Calculated properties

With a mean-field microkinetic model on r2SCAN+rVV10//rev-vdW-DF2 (worse than guessing on published processes), we obtain for thermal ALD of Ti5Si3 on Si/Ti-terminated Ti5Si3(0001) from Ti(N(CH3)2)2Cl2, then SiH3N(CH3)2 (doses: 10 Pa for 2 s then 100 Pa for 10 s, with 5 s purges) (remark: this model missed its lab check; growth from the precursor alone may be false; the model has no sink for the precursor's carbon, so any that stays limits growth; no growth of Ti5Si3, with solid TiH2 favoured; that may be false, as this functional puts deposition too far uphill) a net areal density of Si atoms added per cycle at 200 °C of 0.018 atoms/nm² and a net areal density of Ti atoms added per cycle at 200 °C of 0.00 atoms/nm².

Calculations on the point defect Hg$_{\mathrm{Ge}}$ in rutile germanium dioxide [P4$_{2}$/mnm] (overall spin moment 1 μB when the defect charge is +1, 2 μB when it is 0) with r²SCAN (remark: one charge would lose its carrier to a band; such values missed their lab check) yield an effective vibrational energy ħΩ of the charge +1 state along the +1/0 configuration coordinate of 53 meV, a Franck–Condon energy E$_{FC}$ in final charge state 0, from the ground-state geometry of initial charge state +1 of 0.76 eV, a Huang–Rhys factor on the q = 0 potential energy surface, starting from the q = +1 structure of 11, an effective vibrational energy ħΩ of the charge 0 state along the +1/0 configuration coordinate of 58 meV and an emission FWHM at 0 K for electron capture in charge state +1 of 0.58 eV.

Calculations on CO on a GaN(0001) slab with 75% as many F as top Ga atoms (molecularly adsorbed at 0.95 per nm²) with r2SCAN+rVV10 (remark: the slab has an unscreened polarization field) yield an E$_{def}$(surface) of 0.31 eV, a molecular deformation energy on adsorption of 0.01 eV, an interaction energy of the deformed adsorbate and surface of -1.31 eV, an adsorption energy contribution from nonlocal vdW correlation of -0.14 eV, a ZPE change on adsorption of 0.07 eV and a highest harmonic wavenumber of the adsorbate of 2288 cm-1.

Calculations on Sn on In's site next to a vacancy of Zn in InGaZnO4 [P2/m] (with its cations ordered, on the In site with 6 O neighbours at a mean 2.19 Å, net spin 1 μB at charge 0 and 0 μB at charge -1) with DD-r2SCAN (remark: one charge is never the lowest (negative U); such values missed their lab check) yield a vertical luminescence energy for conduction-band electron capture, initial defect charge 0 of 1.00 eV, an E$_{opt}$ (vertical), electron photoionization to the conduction band from charge -1 of 3.69 eV, a vertical optical emission energy, defect to valence band, charge -1 before capture of 0.40 eV and a vertical photoionization energy for hole emission from charge state 0 of 3.09 eV.

Calculations on the aqueous cleavage of the In-N bond of InF2(H2O)-NHIn(OH)2(H2O) (a cluster model of InN) by HCl (3 further explicit waters, etchant at 1 mol/L, its parts already together, a path on which the metal first binds the new group) with r2SCAN-D4/SMD//B3LYP-D4 (remark: this method missed its lab check; the metal has fewer neighbors than in many solids, so may react far more easily than its film; the metal may hold too few waters; ωB97M-V's barriers on metals are below measured ones; forms with a further bridge, which can be much lower, were left out) yield a free energy of activation ΔG$_{act}$ (25 °C, max. rise from reactants or any prior minimum) of 68.4 kJ mol⁻¹ and a log10 of the pseudo-first-order Eyring rate constant per bond in s⁻¹ at 25 °C and 1 mol/L preassociated etchant of 0.8.

With optB88-vdW//rev-vdW-DF2, we obtain for the reaction Rh(CH2CHCHCH2)(Cp)* → Rh(Cp)* + CH2CHCHCH2* on Rh(211) precovered with 1.7 (Cp) per nm² (1.78 nm² cell) (remark: the same calculation in rev-vdW-DF2 missed its lab check on clean surfaces' barriers; the layer rearranges into a higher form than its reference, and a lower one may exist; the search may have missed a lower arrangement of the layer) a forward activation barrier from the adsorbed reactant of 0.39 eV, a transition-state energy referenced to the vapour-phase reactant of -2.33 eV and a TS energy shift, covered minus clean surface, gas-referenced of 1.37 eV.

With HSE06-D3(BJ)//r2SCAN+rVV10, we obtain for the etch step (*Ge)2GeBr2 → the surface without it + GeBr2(g) (GeBr2 leaving; once the site has reacted with 1 HBr) on Ge(100)-(2×1):H with one H per dimer atom (1.28 nm² surface cell) (remark: r2SCAN+rVV10 missed its lab check on barriers; a lower path may exist; no saddle was found) an activation energy barrier of 2.91 eV.

Calculations on Si dangling bond with three Si back-bonds in the presence of added OH, near the Si$_{2}$N$_{2}$O/Si(001) interface (located in Si, interface 2 at a distance of 1.0 Å) with HISS (remark: one site in one model; shallow levels aren't counted; a lower structure may be missing; its depth differs with its charge) yield a charge state stable for all Fermi levels in the Si band gap of 0.00 e.

With rev-vdW-DF2//r2SCAN+rVV10, we obtain for CH4 adsorbed on fluorinated α-Al2O3(1-102), with 8.2 terminal F and 8.2 bridging F per nm² (coverage 0.82 per nm², intact) (remark: not checked against measurements; the surface is metastable, as it has a lower form) an adsorption energy (negative if bound) of -0.11 eV.

With HSE06 ΔSCF on r2SCAN+rVV10 geometries, we obtain for a surface In atom (bonded to 3 P, and to Cl of the adsorbate; 0.3 Å below the adsorbate-free surface's top heavy atom) beside reacted SiCl4 (split into Cl3Si (on P) and Cl (on In)) on clean InP(110) surface (surface coverage 0.68 nm⁻²) (remark: its lab check passed, but had no case like this; other products may be lower) an In 3d5/2 CLS relative to the substrate component of 0.09 eV.

Calculations on an O atom (neighbours Ga at 1.99 Å (which has 5 O), Zn at 2.03 Å (4 O), Zn at 2.03 Å (4 O), In at 2.22 Å (5 O); 2.44 Å from the defect) at an O vacancy holding one H (charge +1; as H on metal; the missing O was bonded to 3 In and 1 Zn; nearest metals In at 2.0 Å, In at 2.1 Å, Zn at 2.5 Å, In at 2.6 Å and Zn at 3.2 Å) in amorphous In-Ga-Zn-O (In:Ga:Zn = 2:1:3) with r2SCAN ΔSCF (remark: not checked against measurements; a learned potential made the glass; without the cell's charged background, about 0.2 eV higher per unit of positive charge) yield an O 1s core-level shift (CLS) from the mean O binding energy in the pristine film of 0.03 eV.

Calculations on Si-terminated ZrSi$_{2}$(021) with subsurface interstitial B (c < a < b axes, B loading 1.6 atoms/nm², preferred subsurface site, depth 0–2.58 Å) with rev-vdW-DF2 (remark: metastable, as a structure with a displaced host atom lies lower) yield a lowest of the three vibrational frequencies of B (host atoms fixed) of 279 cm-1, a middle of the three vibrational frequencies of B (host atoms fixed) of 351 cm-1 and a highest of the three vibrational frequencies of B (host atoms fixed) of 474 cm-1.

Calculations on the gas-phase Pt(CH$_{2}$CHCH$_{2}$)$_{2}$ + Si$_{2}$H$_{6}$ ligand-exchange product complex before dissociation into PtH(CH$_{2}$CHCH$_{2}$) and CH$_{2}$CHCH$_{2}$SiH$_{2}$SiH$_{3}$ (calculated as a singlet) with PW6B95-D3(BJ)//ωB97X-D3(BJ) (remark: not checked against measurements) yield an enthalpy at 298 K with respect to the infinitely separated reactants of -89.2 kJ mol⁻¹.

With r2SCAN+rVV10 on r2SCAN geometries, we obtain for one impact of a neutral 25 eV Ne atom on clean (100) surface of silicon with buckled dimers in a p(2×2) arrangement (normal incidence, impact line 1.79 Å from a top Si atom and 0.84 Å from another Si atom 1.4 Å below the top, slab at 0 K) (remark: not checked against measurements; one trajectory, not a mean; too near zero to tell its sign) a lasting change in total energy on going from the undisturbed target and free incident particle to the relaxed target plus any departed particles at rest of 0.18 eV.

With PBEsol on HSE06 geometries, we obtain for a nearest-neighbor Si$_{\mathrm{Al}}$–v$_{\mathrm{Al}}$ pair in wurtzite aluminum nitride (charge +1, spin 3/2, about C1 symmetry, nucleus: Al with 4 N at 1.87 to 1.89 Å, 1.87 Å from the atom with the most spin) (remark: the ground state is unsure; the isotropic part lacks core polarization) an isotropic hyperfine parameter a for ²⁷Al of -8.35 MHz and a ²⁷Al anisotropic hyperfine constant b (A∥ = a + 2b) of 0.36 MHz.

With RPBE on r2SCAN+rVV10 geometries, we obtain for a shorted FeCAP made of (001)-oriented Pca21 Hf$_{0.5}$Zr$_{0.5}$O$_{2}$ and W(110) electrodes (film thickness 8 cation layers, ordered cations, bcc W constrained to the film's in-plane lattice, abrupt junctions, one domain, P vs. cubic fluorite, top interface fully Sc-substituted in its last cation plane and deficient by 1/2 O per cation of that plane, P toward the bottom electrode) (remark: the same calculation in HSE06 missed its lab check) an electron SBH at the interface on the tail side of the polarization vector of 2.17 eV, an electron barrier height for polarization directed toward the interface of 1.82 eV, a Φ$_{p}$ (P pointing away from the interface) of 1.99 eV and a p-type Schottky barrier with polarisation pointing towards the interface of 2.34 eV.

Calculations on the reaction SiCH3* + H* → CH4* + Si* on Si-terminated tetragonal MoSi2(112) precovered with 14.5 O per nm² (1.24 nm² cell) with optB88-vdW//rev-vdW-DF2 (remark: not checked against measurements; the surface itself rearranges; the layer rearranges into a higher form than its reference, and a lower one may exist; the layer has a lower arrangement that the search missed; may include a further rebuilding of the surface) yield a reaction energy E$_{rxn}$, non-interacting separate adsorbates of 0.21 eV.

Calculations on chlorine volume diffusion in crystalline fcc gold with GGA-PBEsol (remark: the same calculation in r2SCAN missed its lab check) yield a total activation energy for diffusion of 0.88 eV.

Calculations on one impact of a neutral 50 eV Ar atom on Mo(110) surface with θ_O = 0.5 ML in threefold hollow sites and (2×1) order (0° incidence, aimed 0.1 Å from the midpoint of the widest opening between the uppermost atoms, line of flight 1.57 Å from a Mo atom lying 0.1 Å beneath the top and 1.60 Å from another Mo atom lying 0.1 Å beneath the top, T$_{slab}$ = 0 K, depths below the topmost host atom (negative above)) with r2SCAN molecular dynamics (remark: one trajectory, not a mean) yield a depth coordinate of the projectile at time 0.8 fs of -3.84 Å, a depth coordinate of the projectile at time 5 fs of -3.19 Å, a depth coordinate of the projectile at time 9.2 fs of -2.54 Å, a depth coordinate of the projectile at time 13.4 fs of -1.89 Å, a depth coordinate of the projectile at time 17.8 fs of -1.24 Å and a depth coordinate of the projectile at time 22.5 fs of -0.60 Å.

Calculations on an In atom (bonded to 6 O; 2.29 Å from the defect) at an O vacancy (charge +2; the missing O was bonded to 1 In and 2 Ga; nearest metals Ga at 1.7 Å, Ga at 2.2 Å, In at 2.3 Å, Zn at 3.1 Å and In at 3.3 Å) in amorphous In-Ga-Zn-O (In:Ga:Zn = 2:1:1) with r²SCAN (remark: not checked against measurements; a learned potential made the glass; includes a lasting rearrangement of the glass; without the cell's charged background, about 0.2 eV higher per unit of positive charge; with the core hole its sign may differ) yield an In 1s binding energy shift in the initial-state approximation, relative to the In mean in the pristine film of 0.74 eV and an initial-state chemical shift of the In 1s XPS binding energy from the same atom's defect-free value of 0.53 eV.

Calculations on the point defect Er$_{\mathrm{Ga}}$ in tetragonal gallium aluminum antimonide (GaAlSb$_{2}$) [P$\bar{4}$m2] (atomically ordered alloy, growth limit most favourable to defect formation, erbium and gallium chemical potentials of -2.23 and 0 eV, respectively, measured from the elements) with r2SCAN+rVV10 with HSE06 band edges (remark: the guest's 4f shell is frozen; not checked against measurements) yield a defect formation energy ΔH$_{D}$,q (q = 0, E$_{F}$ = E$_{V}$) of 2.04 eV and a defect formation energy at mid-gap of 2.04 eV.

With transition-state theory on RPBE//r2SCAN+rVV10, we obtain for the reaction HCl(g) → Cl* + H* (dissociative adsorption) at two atoms of one trimer (bare As and bare As) on (2×2) reconstruction of clean InAs(111)B (1.92 nm² surface cell) (remark: r2SCAN+rVV10 missed its lab check on barriers; a lower path may exist) a base-10 logarithm of the per-site rate (s⁻¹, per free site) of barrier crossing from the gas at 1 Torr and 400 °C of -5.7, a base-10 logarithm of the per-site rate (s⁻¹, per free site) of barrier crossing from the gas at 1 Torr and 550 °C of -4.1 and a base-10 logarithm of the per-site rate (s⁻¹, per free site) of barrier crossing from the gas at 1 Torr and 700 °C of -2.9.

Calculations on a nearest-neighbor Sc$_{\mathrm{Mg}}$–v$_{\mathrm{Mg}}$ pair in rock-salt magnesium oxide (charge +2, spin 3/2, about C2v symmetry, nucleus: Sc with 6 O at 2.05 to 2.17 Å, part of the defect, 3.57 Å from the atom with the most spin) with r2SCAN on HSE06 geometries (remark: transition-metal guests' couplings missed their lab check) yield an isotropic component of the ⁴⁵Sc hyperfine interaction of -0.44 MHz and an anisotropic hyperfine constant b of ⁴⁵Sc (A∥ = a + 2b) of 0.15 MHz.

Calculations on Ir on Ti's site in rutile TiO2 [P42/mnm] (charge +1, spin 1, about D2h symmetry, nucleus: O with 3 Ti at 1.88 to 1.99 Å, 5.39 Å from the atom with the most spin, mean of 4 alike) with PBEsol on HSE06 geometries yield a ¹⁷O isotropic hyperfine coupling constant of -0.19 MHz, a ¹⁷O anisotropic HFCC A$_{aniso}$ (A∥ = A$_{iso}$ + 2A_aniso) of -0.47 MHz and a ∫(ρ↑ − ρ↓) dV over the atom's Voronoi cell of 0.006 electrons.